First-principles data

* VNiSb [P63/mmc]: hybrid DFT (HSE06) density of states within about 0.4 eV of the Fermi level 0.382 states/eV per atom, spin polarisation near the Fermi level -25.48 %, largest spin moment on one atom 1.713 μB
* PtNi3S6 [R-3], R-3 order with 50% unlike pairs: SOGGA density of states within about 0.4 eV of the Fermi level 0.563 states/eV per atom
* monoclinic Sc6SiTe4S [C2/m, monoclinic]: DFT (r2SCAN) density of states within about 0.4 eV of the Fermi level 0.504 states/eV per atom
* trigonal GePb11 [P31m, trigonal]: DFT-PBEsol density of states within about 0.4 eV of the Fermi level 0.408 states/eV per atom